Calculated properties

* SnAlHf6 [Pm-3]: PET-OMat-S (machine-learned potential) Poisson's ratio (Hill average) 0.309, longitudinal speed of sound in a polycrystal 3.755 km/s, transverse speed of sound in a polycrystal 1.972 km/s, elastic Debye temperature 237.1 K
* CsCl-type LiAg [Pm-3m]: DFT (r2SCAN) Poisson's ratio (Hill average) 0.364
* B2 LiMg [Pm-3m]: DFT (PBE) Poisson's ratio (Hill average) 0.229, longitudinal speed of sound in a polycrystal 6.127 km/s, transverse speed of sound in a polycrystal 3.630 km/s, elastic Debye temperature 439.4 K
* scandium aluminate [Pm-3m]: SevenNet-l3i5 (machine-learned potential) Poisson's ratio (Hill average) 0.282, longitudinal speed of sound in a polycrystal 9.463 km/s, transverse speed of sound in a polycrystal 5.216 km/s, elastic Debye temperature 811.2 K; vs measured: ScAlO3 (Pnma): longitudinal speed of sound = 9.25 km/s (polycrystal, bulk density 4.15 g/cm3); ScAlO3 (perovskite, Pnma): transverse speed of sound = 5.72 km/s (isotropic aggregate)